DFT results

## Fe13Co2 intermetallic (C2/m), (110) surface plane
r2SCAN results
surface energy: 2.7 J m-2

## MgCdZn2Te4 (I-42m), (103) surface
r2SCAN results
surface energy: 0.4 J m-2

## calcium pyroniobate (Cmcm), (010) surface plane
r2SCAN results
surface energy: 0.7 J m-2

## ordered BaHf0.125Ti0.875O3 (I4mm), (100) surface plane
r2SCAN results
surface energy: 1.1 J m-2

## monoclinic iron germanide, (201) surface plane
r2SCAN results
surface energy: 1.3 J m-2

## Cs4InI5 (I4), (110) surface
r2SCAN+rVV10 results
surface energy: 0.2 J m-2

## pyrophosphoryl fluoride (Pcca), (310) surface plane
r2SCAN+rVV10 results
surface energy: 0.2 J m-2

## titanium gallium nitride Ti6Ga2N (P-3m1), (0001) surface plane
r2SCAN results
surface energy: 2.0 J m-2

## tungsten manganese silicide W2Mn3Si (P63/mmc), (0001) surface plane
r2SCAN results
surface energy: 3.1 J m-2

## Bi2O3 (P-421c), (101) surface
r2SCAN+rVV10 results
surface energy: 0.6 J m-2

## Sr2TeCl2 (P-3m1), (01-13) surface
r2SCAN results
surface energy: 0.3 J m-2

## titanium zinc nitride Ti3ZnN (Cmcm), (011) surface plane
r2SCAN results
surface energy: 2.1 J m-2

## CuPt-type PdAg, (10-14) surface plane
r2SCAN results
surface energy: 1.4 J m-2

## Ag2Al5 intermetallic (R-3m), (10-17) surface plane
r2SCAN results
surface energy: 0.7 J m-2

## chromium monogermanide (P213), (210) surface plane
r2SCAN results
surface energy: 1.1 J m-2

## cadmium metaarsenate (P-31m), (2-1-12) surface plane
r2SCAN results
surface energy: 1.0 J m-2